At the r2SCAN+rVV10 level, CdGa2Br2Cl6 [P-3] shows an n-type DOS effective mass of 0.47 m0, a N$_C$ (300 K) of 8e+18 per cm³, an energy difference between the first and second conduction bands of 1.39 eV, a hole mass of 4.2 m0, a m*$_{DOS}$,h of 7.1 m0 and an effective density of states in the valence band at room temperature of 4.7e+20 per cm³. According to r2SCAN+rVV10, H$_2$SeO$_4$ [#19] has a 11 component of the elastic stiffness tensor in Voigt notation of 59.9 GPa, a 12 component of the elastic stiffness tensor in Voigt notation of 7.2 GPa, a 13 component of the elastic stiffness tensor in Voigt notation of 11.4 GPa, a 22 component of the elastic stiffness tensor in Voigt notation of 46.8 GPa, a 23 component of the elastic stiffness tensor in Voigt notation of 9.8 GPa and a 33 component of the elastic stiffness tensor in Voigt notation of 28.2 GPa. At the r2SCAN+U level, lanthanum titanium oxide (LaTi$_6$O$_{12}$) [#8] shows a net magnetization of 0.2 μ_B/atom. At the r²SCAN level, ordered W$_{0.375}$Mo$_{0.625}$ [#25] shows a formation energy per atom of 0.0 eV atom⁻¹.